crystal  space group  theory  Debye characteristic temperature from elastic data [K]
RbKZn$_2$As$_2$  P$\bar{3}$m1  DFT (PBEsol)  266.8
NiNbAl$_2$  P4/mmm  r2SCAN meta-GGA  530.5
RuTi$_2$  I4/mmm  r2SCAN meta-GGA  469.4
Mg$_3$BN$_3$  P4/mmm  MACE-MPA-0 (machine-learned potential)  639.8
YLu$_3$C$_2$F$_4$  Cm  DFT (PBEsol)  223.1
ordered Cd$_{0.2}$Zn$_{0.8}$O  C2/m  DFT (PBEsol)  436.7
Al$_4$PtNi  Cmmm  DFT (PBEsol)  260.0
BiGaWO6  P312, No. 149  DFT (PBEsol)  392.9
Lu$_2$PdAg  P4/mmm  DFT (PBEsol)  210.7
HfTiSn$_2$C$_4$  P3m1  HSE06 hybrid DFT  412.1
Sn$_2$PbSiO$_8$  Cmmm  DFT (PBEsol)  519.9
LiAuAl$_2$S$_4$  I$\bar{4}$  DFT (PBEsol)  275.2
SrHfP$_2$  R$\bar{3}$m  DFT (PBEsol)  346.9
Ca$_2$BiI  R$\bar{3}$m  DFT (PBEsol)  173.9
Sn$_4$PbGeSi$_2$  I$\bar{4}$  GFN1-xTB (tight binding)  190.2
RuAg  P4/mmm  DFT (PBEsol)  314.7
MgZn5S4Te2  Cm  DFT (PBEsol)  283.3
MgAg2Cu  I4/mmm  HSE12s  244.5
HfNbV$_2$C$_4$  P2/m  DFT (PBEsol)  752.1
TaPdGeSi  Pmn21  r2SCAN meta-GGA  293.7
NaY2AgSe4  P2/m  DFT (PBEsol)  234.9
W$_2$NbCN$_2$  Imm2  DFT (PBEsol)  516.6
Ga$_3$BNAs$_3$  Amm2  PET-MAD-S 1.6 (machine-learned potential)  426.5
K$_4$CdP$_2$  R$\bar{3}$m  DFT (PBEsol)  200.6